DFT (r2SCAN) predicts that Hf2Zr7TlC8Sb (space group R3m) has a magnetization M of 0.00 μB per atom.
DFT (r2SCAN) gives HfTa2N3 (space group P3112) a magnetization M of 0.00 μB per atom.